DFT results

A Hf atom (bonded to 5 O at 1.97 to 2.28 Å and 1 N at 2.28 Å; 2.3 Å into the monoclinic HfO2(010) from the electrode's outer plane) in a stack of TiN(001)/m-HfO2(010)/TiN(001) stack was studied in r2SCAN ΔSCF (remark: atoms' shifts narrowly missed their lab check; one small model of the interface; the stack has a lower, rebuilt form; a final state screened by an electron from the metal, up to 1 eV under the poorly screened one; the oxide's binding energies are probably too high), where its Hf 4f XPS binding energy difference (solid vs. Fermi level minus gas-phase HfF4 vs. vacuum level) equals -8.77 eV.